Computed values

Calculations on ScInTe3 (space group Fddd) with the study of doping limits (r2SCAN, against HSE06's band edges) yield a lowest Fermi level attainable by p-type doping, referenced to the VBM of 0.20 eV. Calculations on AlGaP₄Sr₃ (space group C2) with the study of doping limits (r2SCAN+rVV10, against HSE06's band edges) yield a lowest Fermi level attainable by p-type doping, referenced to the VBM of -0.17 eV and a depth of the n-type pinning level below the bottom of the conduction band of 0.068 eV. Calculations on MgHgSe2 (space group I-42d) with the study of doping limits (r2SCAN+rVV10, against HSE06's band edges) yield a lowest Fermi level attainable by p-type doping, referenced to the VBM of 0.30 eV and a depth of the n-type pinning level below the bottom of the conduction band of -0.20 eV. Calculations on SrEr2Se4 (space group P2/m) with the study of doping limits (r2SCAN+rVV10, against HSE06's band edges) yield a lowest Fermi level attainable by p-type doping, referenced to the VBM of 0.64 eV and a depth of the n-type pinning level below the bottom of the conduction band of -0.47 eV. With the study of doping limits (r2SCAN+rVV10, against HSE06's band edges), we obtain for AlCuHg₂Te₄ (space group I4̄2m) a lowest Fermi level attainable by p-type doping, referenced to the VBM of 0.11 eV, a depth of the n-type pinning level below the bottom of the conduction band of 0.36 eV and a larger of the doping-limit offsets E_C − E_lim(n) and E_lim(p) − E_V of 0.36 eV. With the study of doping limits (r2SCAN+rVV10, against HSE06's band edges), we obtain for Bi2SeS2 (space group Pnma) a lowest Fermi level attainable by p-type doping, referenced to the VBM of 0.38 eV and a depth of the n-type pinning level below the bottom of the conduction band of 0.098 eV. With the study of doping limits (r2SCAN+rVV10, against HSE06's band edges), we obtain for ordered ZnTe₀.₇₅Se₀.₂₅ (space group I4̄2m) a lowest Fermi level attainable by p-type doping, referenced to the VBM of -0.53 eV and a depth of the n-type pinning level below the bottom of the conduction band of 0.30 eV. Calculations on HgGa4As4S (space group I-4) with the study of doping limits (r2SCAN, against HSE06's band edges) yield a lowest Fermi level attainable by p-type doping, referenced to the VBM of 0.72 eV and a depth of the n-type pinning level below the bottom of the conduction band of 0.39 eV.